Simulation summary

With r2SCAN-L, we obtain for molybdenum at the vanadium position in VZn7 (Fm-3m) (1 in 4) (remark: doubtful) an electronic DOS in a window of about ±0.4 eV centered on the Fermi energy of 0.354 states/eV per atom. Calculations on the (001) surface plane of Sr3Au2Ga4 (C2/m) (16.9 Å film) with HSE (remark: doubtful: it includes the strain energy of another functional's geometry) yield a surface energy per unit area of 0.48 J/m^2. Calculations on Ca substituting for La in La2AgF8 (C2/m) (1 in 6) with HSE yield an electronic DOS in a window of about ±0.4 eV centered on the Fermi energy of 0.160 states/eV per atom. With MACE-MPA-0+D3(BJ) (machine-learned potential), we obtain for CdMgZn4O6 (Cm) a heat of formation of -1.70 eV per atom. Calculations on Al substituting for Ge (next to 1 Ge and 3 P) in Ge3AsP2 (C2/m) (1 in 18) with r2SCAN+D3(BJ) yield a substitutional energy of -0.42 eV. Calculations on the (11-20) surface plane of InAl2PSb2 (P3m1) (10.7 Å film) with GGA-PBEsol yield an IP of 4.84 eV. With SG4, we obtain for the (11-20) surface plane of Ti2In2N (R-3m) (10.9 Å film) (remark: doubtful: it includes the strain energy of another functional's geometry) a surface energy per unit area of 1.48 J/m^2. With PET-OMat-S+D3(BJ) (machine-learned potential), we obtain for germanium at the antimony position in Ga2AlPSb2 (Cm) (1 in 10) a substitutional energy of 0.33 eV.